Calculated properties

With GAM, we obtain for ScGeTaO₆ (P4₂nm, No. 102) (remark: doubtful: it includes the strain energy of another functional's geometry) an energy of formation of -2.25 eV per atom.
With PBEsol, we obtain for a neutral Ca vacancy defect (next to 11 Au and 5 Sn) in Ca₃Au₈Sn₃ (P1̄, No. 2) (28-atom cell, μi = μi(pure element)) a defect formation energy of 3.20 eV.
Calculations on a neutral Ir vacancy defect (site 2 of 3) in Ir₅In₃ (Cmmm, No. 65) (supercell size: 32 atoms, chemical potential limit: In-rich) with optPBE-vdW (remark: doubtful: it includes the strain energy of another functional's geometry) yield a defect formation energy of 0.34 eV.
With BEEF-vdW, we obtain for Cd on the Ga site in BaSr₂GaO₄F (I4/mcm, No. 140) (sublattice concentration 1/4) a theoretical widest gap near the Fermi level of 3.889 eV and a theoretical gap between filled and empty levels of 0.000 eV.
With PBEsol, we obtain for Na on the Nb site in NbAu₂ (P6/mmm, No. 191) (sublattice concentration 1/9) (remark: doubtful) a substitution energy of 0.88 eV.
With r2SCAN, we obtain for Li₆AsSb (P6̄m2, No. 187) a volume of 17.8 Å³ per atom.
Calculations on a neutral O interstitial in ScHf2Pt9 (P4/mmm) (24-atom cell) with PBEsol yield a density of states within about 0.4 eV of the Fermi level of 0.435 states/eV per atom.
Calculations on the (1 1 0) facet of MnAlSi (I4mm, No. 107) (film thickness 8.5 Å) with optPBE-vdW yield a work function of 4.54 eV.